compound  symmetry  case  method  remark  result
K₂HI  P4/mmm  under 1 GPa  PBE  -  mean electron mass 0.47 m_e
HfSi₃C₄  P4̄m2  -  MACE-MPA-0 (machine-learned potential)  -  energy of formation -0.10 eV/atom
SrPbTi2O6  P4mm  on the lattice of CaPbTi2O6  PBE  without LO-TO splitting  top optical phonon 768 cm-1
WSSe  -  two-dimensional (2D) nanosheet, -2.4% in-plane biaxial strain  Stillinger-Weber (force field)  -  lowest optical phonon at the zone centre (negative if imaginary) 202.3 cm⁻¹
TaBaSbO₆  F4̄3m  -  MACE-MPA-0+D3(BJ) (machine-learned potential)  -  shear modulus (Hill average) 109.8 GPa; Young's modulus (Hill average) 272.1 GPa; elastic constant C11 359.6 GPa; elastic constant C12 81.25 GPa; elastic constant C44 93.57 GPa; Poisson's ratio (Hill average) 0.239
MgAgAs-type NiLuSb  -  -  PBE+U  -  computed band gap 0.00 eV
LaNdCuO4  I4mm  -1.6% uniaxial strain along [110]  PBE  doubtful  density of states within about 0.2 eV of the Fermi level 0.485 states/eV per atom; spin polarisation near the Fermi level 82.85 %; energy relative to the unstrained cell -9.488 meV/atom
Cs2Pb2Br3I3  Cmmm  -  PBEsol  -  longest distance from Br to its first shell of neighbours 2.990 Å
Ga₂PbO₄  Cc  -  PBEsol  -  energy of formation -1.71 eV/atom
NiPtGe  P6₃/mmc  -  PBE  -  energy of formation -0.21 eV/atom
In₂PAs  R3m  -  PBE  without LO-TO splitting  top optical phonon 288 cm-1
InNi₂Sb  Pmn2₁  +1% uniaxial strain parallel to [100]  PBE  -  longest distance from Sb to its first shell of neighbours 2.635 Å; mean transverse strain -0.625 %
phenacite-type germanium nitride  -  +2% isotropic strain within the (0001) plane  MACE-MPA-0+D3(BJ) (machine-learned potential)  -  volume 12.8 Å³/atom
SnSi₃C₂Ge₂  Pmm2  (001) plane strained biaxially by +2.4%, remaining dimensions unchanged  GFN1-xTB (tight binding)  -  density of states within about 0.2 eV of the Fermi level 0.188 states/eV per atom; energy relative to the unstrained cell 15.23 meV/atom; mean in-plane stress, positive in tension 5.642 GPa
Co₂Rb₃F₉  P6₃/mmc  -  PBE+U  -  largest spin moment on one atom 3.230 μB
Ni₃Pd₃PtFe  P4̄m2  -  EAM (force field)  -  elastic constant C44 79.20 GPa